First-principles data

HSE06 gives oxygen vacancy near the HfO<sub>2</sub>/GaAs(110) interface (interface 1 (upper GaAs(110) against HfO<sub>2</sub>) + 3.2 Å into a-HfO<sub>2</sub>, site with 4 bonded Hf) (remark: one site in one model; a lower structure may be missing; this method missed its lab check) an effective correlation energy U (charge +1) of 0.08 eV.

PBE0-D3(BJ)/SMD//B3LYP-D4 predicts that the reaction of H<sub>3</sub>O⁺(aq) with the SiBN model cluster SiF<sub>3</sub>-NHBH<sub>2</sub> that hydrolyzes the Si–N bond (plus 3 explicit H2O, etchant conc. 1 M, proceeding associatively) (remark: this method missed its lab check; probably too high, as the hydronium must stay beside the bond) has a Gibbs energy of the third intermediate relative to the separated reactants (adduct, 25 °C) of 52.5 kJ/mol, a Gibbs energy of the fourth transition state relative to the separated reactants (Si-N breaks and H transfer, 25 °C) of 86.8 kJ/mol and a Gibbs energy of the product complex relative to the separated reactants (25 °C) of 1.5 kJ/mol.

r2SCAN on HSE06 geometries gives Pt incorporated on the Si sublattice (PtSi) in 4H-silicon carbide in P6<sub>3</sub>mc, No. 186 (polytype: 4H, defect charge: -1, total spin: 3/2, Si site: hexagonal, approx. defect point group: C3v) a net spin on all the C atoms of 1.58 electrons, a net spin on all the Pt atoms of 1.01 electrons and a net spin on all the Si atoms of 0.41 electrons.

HSE06 ΔSCF on r2SCAN+rVV10 geometries gives a surface Ge atom (bonded to 4 Ge, and to Ti of the adsorbate; 1.7 Å below the adsorbate-free surface's top heavy atom) beside the adsorbed product of the step TiCl4 → TiCl3* + Cl* on p(2×2) asymmetric-dimer reconstruction of clean Ge(100) (adsorbed at an areal density of 0.78/nm²) (remark: its lab check passed, but had no case like this; a 3p hole stands in for the 3d one; the product may have lower forms) a core-level Ge 3d5/2 binding energy (from the vacuum level of the adsorbate-free surface, calibrated to one measured line) of 33.85 eV and a core-level Ge 3d5/2 binding-energy shift (relative to the substrate's own line) of 0.02 eV.

HSE06 predicts that a Ge dangling bond (backed by two O and one Ge) with Sb in place of the Ge near the interface of GeO2 on Ge(001) (model 2) (1.2 angstroms inside the GeO<sub>2</sub> (amorphous) from interface 1) (remark: one site in one model; shallow levels aren't counted) has a stable charge across the gap of Ge of 0.00 e.

rev-vdW-DF2 predicts that Mo(N(CH<sub>3</sub>)<sub>2</sub>)3* dissociation to Mo(N(CH<sub>3</sub>)<sub>2</sub>)2* + N(CH<sub>3</sub>)<sub>2</sub>* on the Si termination of Mo<sub>5</sub>Si<sub>3</sub>(110) has a Mo-N distance in the transition state (breaking bond) of 2.68 Å, a magnitude of the transition state's imaginary frequency (rigid slab) of 24 cm-1, a net Bader charge on the adsorbate in the transition state of -0.55 e and a zero-point correction to the forward barrier of 0.03 eV.

r2SCAN+rVV10 gives the reaction La-O + H2 → La-H + H-O of one molecule with one La-O bond in a-LaAlO<sub>3</sub> (at one 2.22 Å La–O bond chosen for a low-energy product, with the attacked La bonded to 6 O and the leaving O bonded to 3 La at 118° and 127° to the bond, in the product) (remark: a learned potential made the glass; the attacked bond doesn't fully break) a Bader charge of the attacked La of 2.18 e, a Bader charge of the leaving O of -1.36 e, a Bader charge of the molecule's attacking H of -0.65 e and a Bader charge of the transferred H of 0.62 e.

r2SCAN predicts that F incorporated on the O sublattice (FO) in cubic yttria (M<sub>tot</sub> = 1 μ_B at q = 0, M<sub>tot</sub> = 0 μ_B at q = -1, metastable state at q = -1) (remark: one charge would lose its carrier to a band; the host itself traps this carrier about as well; this method missed its lab check) has a transition level above valence band (0/-1) of 4.77 eV and a transition level below conduction band (0/-1) of -0.10 eV.

rev-vdW-DF2 gives solid Lu(C2H12B2N)3(thf) (C2H12B2N has SMILES [BH3-][N+]([BH3-])(C)C) (molecular crystal, space group P21/c, Z = 4 in the primitive cell) (remark: this method missed its lab check on differences between like compounds; melting and decomposition are ignored; this method overstates metal-organics' vapor pressures, on average over tenfold; this functional's sublimation energies depend on the pseudopotentials) a log10 of the vapor pressure in Pa (25 °C) of -9.5, a log10 of the vapor pressure in Pa (200 °C) of 0.5, a log10 of the vapor pressure in Pa (250 °C) of 2.1, a log10 of the vapor pressure in Pa (300 °C) of 3.5 and a sublimation temperature at a vapor pressure of 1 Torr of 523 K.

rev-vdW-DF2 predicts that incoming F atom adsorbed on Rh(111) with 11.9 Zn per nm² already on the surface (1.01 nm² surface supercell) (remark: the surface itself rearranges; the layer rearranges into a higher form than its reference, and a lower one may exist) has a shortest bond from adsorbate F to surface Zn of 1.98 Å.

ωB97M-V without VV10//ωB97X-D3(BJ) gives gaseous BCl2(iPr-amd) (name: dichloro(N,N'-diisopropylacetamidinato)borane) a dipole moment of 6.07 D.

HSE06 gives H_i in the interface region of Al<sub>2</sub>O<sub>3</sub> on In-terminated InAs(001) (4.5 Å into the amorphous Al2O3 from interface 2, the lower cation-terminated (001) face of InAs against Al2O3, bonded to 1 O at charge +1, bonded to 2 Al at charge -1) (remark: one site in one model; one charge is only metastable; includes a wider rearrangement of the stack; not converged with the cell's size; its depth differs with its charge; this method missed its lab check; includes rebonding) a mass-weighted displacement ΔQ between the charge states (+1/-1) of 18.5 amu^½ Å.

r2SCAN-D4//ωB97X-D3(BJ) gives the gas-phase dissociation Hf(NiPr2)(OMe)3 → Hf(OMe)3 + NiPr2 (remark: not checked against measurements) a bond dissociation energy at 0 K of 3.70 eV.

r2SCAN+rVV10 predicts that one Cl atom on free-standing pristine graphene (remark: barely checked against measurements) has a binding energy (at its deepest site, against the free atom, positive if bound) of 0.89 eV and an energy relative to ½ Cl2 (at its deepest site) of 0.40 eV.

PBEsol on HSE06 geometries predicts that a defect pair of F incorporated on the O sublattice and Ca incorporated on the Al sublattice (FO–CaAl) in sapphire (aluminum oxide) (charge +2, spin 1, about C1 symmetry, nucleus: Al with 6 O at 1.80 to 2.15 Å, 2.15 Å from the atom with the most spin) (remark: the isotropic part lacks core polarization) has an isotropic ²⁷Al hyperfine coupling a of -7.08 MHz and an axial ²⁷Al hyperfine coupling b (A∥ = a + 2b) of 0.07 MHz.

r2SCAN gives an O atom (bonded to 2 Ga and 1 Zn; 3.10 Å from the defect) at interstitial H (charge -1; as H on metal; nearest metals Zn at 1.6 Å, Zn at 1.8 Å, Zn at 3.1 Å, Zn at 3.2 Å and Ga at 3.3 Å) in amorphous Ga-Zn-O with Ga:Zn = 1:5 (remark: not checked against measurements; a learned potential made the glass; usually not the lowest form at this charge; without the cell's charged background, about 0.2 eV higher per unit of positive charge; with the core hole its sign may differ) an initial-state O 1s binding-energy shift (relative to its element's mean in the defect-free film) of 0.20 eV and an initial-state O 1s binding-energy shift (relative to the same atom without the defect) of 0.07 eV.

HSE06-D3(BJ) predicts that the band of the bend of CH bonded to two C and Ru (mixed with the C-C stretch of CH bonded to two C and Ru; the highest in wavenumber of 4 such; 2 modes per cell) at the reacting site after the step N-H* + RuCp2 → N-Ru(C5H5)* + CpH on NH<sub>2</sub>/NH-terminated β-Si<sub>3</sub>N<sub>4</sub>(0001) (6.0 NH<sub>2</sub> nm⁻², 6.0 NH nm⁻²) (1.5 nm² supercell) (remark: such values missed their lab check in r2SCAN+rVV10; the product may have lower forms) has a harmonic wavenumber (intensity-weighted mean) of 1447 cm-1.

PBEsol on HSE06 geometries gives a defect pair of Ge incorporated on the Zr sublattice and Ga incorporated on the Zr sublattice (GeZr–GaZr) in m-zirconium dioxide (charge 0, spin 1/2, about C1 symmetry, nucleus: Zr with 7 O at 2.07 to 2.24 Å, 3.89 Å from the atom with the most spin) (remark: a lower, rearranged state exists; the isotropic part is numerically unsure by about 3 MHz; the isotropic part lacks core polarization) an isotropic ⁹¹Zr hyperfine coupling a of 2.07 MHz.

DD-PBE0 on HSE06 geometries gives Ta incorporated on the Hf sublattice (TaHf) in HZO (HfZrO<sub>4</sub>) in Pc, No. 7 (polar orthorhombic phase, Hf and Zr in alternate (001) planes, charge -1, spin 1, about C1 symmetry, nucleus: Hf with 7 O at 2.05 to 2.27 Å, 3.53 Å from the atom with the most spin) a net spin on the atom (in its Voronoi cell) of 0.006 electrons.

PBEsol predicts that the band of the rock of CH3 bonded to Al (the higher in wavenumber of 2 such; one mode per cell) at the reacting site after the step AlMe2(OiPr) → AlMe(OiPr)* + Me* on bare ruthenium (0001) substrate (1.0 nm² supercell) (remark: such values missed their lab check in r2SCAN+rVV10; the product may have lower forms) has a harmonic wavenumber of 642 cm-1.

binary-encounter-Bethe (BEB) theory on G0W0 levels//ωB97X-D3(BJ) predicts that gaseous Mo(OH) (name: hydroxomolybdenum) (remark: not checked against measurements) has an electron-impact ionization rate coefficient (Maxwellian electrons, kT = 2 eV) of 9.3e-16 m³/s, an electron-impact ionization rate coefficient (Maxwellian electrons, kT = 3 eV) of 5e-15 m³/s, an electron-impact ionization rate coefficient (Maxwellian electrons, kT = 5 eV) of 2.2e-14 m³/s and an electron-impact ionization rate coefficient (Maxwellian electrons, kT = 10 eV) of 8.4e-14 m³/s.

HSE06 gives C substituting for O, with H added, near the a-HfO<sub>2</sub>/a-InGaZn<sub>4</sub>O<sub>7</sub> interface (0.2 angstroms inside the HfO<sub>2</sub> (amorphous) from interface 1) (remark: one site in one model; the glass itself may hold the carrier; the passivant doesn't stay bonded at the defect; includes a wider rearrangement of the stack; an unsure charge correction; this method missed its lab check) a transition level above valence band of amorphous InGaZn4O7 (+7/+5) of 2.11 eV.

DD-PBE0 on HSE06 geometries predicts that a defect pair of a H interstitial defect and Ti incorporated on the Mg sublattice (H<sub>i</sub>–Ti<sub>Mg</sub>) in magnesium oxide (MgO) (charge -1, spin 1, about C3v symmetry, nucleus: Mg with 1 H at 1.79 Å and 6 O at 2.12 to 2.24 Å, 2.84 Å from the atom with the most spin, mean of 3 alike) (remark: the isotropic part lacks core polarization) has an isotropic ²⁵Mg hyperfine coupling a of -0.14 MHz and an axial ²⁵Mg hyperfine coupling b (A∥ = a + 2b) of -0.29 MHz.

HSE06 predicts that a defect pair of a C interstitial defect and Bi at a substitutional site (C<sub>i</sub>–Bi<sub>Si</sub>) in silicon (Si) (M<sub>tot</sub> = 0 μ_B at q = +1, M<sub>tot</sub> = 1 μ_B at q = 0, metastable state at q = 0) (remark: such values missed their lab check) has an emission width at 0 K (electron capture at charge +1) of 0.07 eV and an emission width at 0 K (hole capture at charge 0) of 0.13 eV.